According to ωB97M-V/SMD//B3LYP-D4 with 12 explicit outer waters, aqueous [Zn(H2PO4)2(H2O)3] (trigonal bipyramidal, singlet, ligand bound by 2 phosphoryl O, protonated at phosphoryl O ×4; ligand, in any protonation state: phosphate) has a net intrinsic atomic orbital charge of the outer-sphere water molecules of 0.19 e.

According to r²SCAN+rVV10, one Zr atom on free-standing pristine monolayer 1T-PtS2 (at the transition state for passing through) has a perpendicular distance from the mid-plane of the sheet of 0.00 Å, a Bader effective charge of Zr, positive for electron loss of 2.11 e, a Hirshfeld moment on Zr of 0.00 μB, a M_tot of 0 μB, a minimum Zr–S distance of 2.48 Å and a minimum Zr–Pt distance of 2.56 Å.

According to RPBE-D3//r²SCAN+rVV10, InMe3 adsorbed on hydroxylated monoclinic ZrO2(-111), with 4.5 bridging OH per nm² (coverage 0.75 per nm², intact) (remark: not checked against measurements; a bond of the surface opens) has an adsorption energy E_ads (negative = exothermic) of -1.00 eV.

According to HSE06 (partly with r²SCAN force constants) + T-matrix and Boltzmann transport, a vacancy on P's site in zinc-blende GaP (F-43m) (charge +1, no free-carrier scattering, 1e20 defects/cm³) (remark: the same calculation in r2SCAN missed its lab check on dopants that give free carriers; the defect's scattering is probably a little low; a lower structure may have been missed; this charge state may not be the stable one; rough, as an atom is too loosely held to be harmonic) has a suppression of the phonon thermal conductivity at 300 K of 78 % and an excess thermal resistivity at 300 K of 32 m K/kW.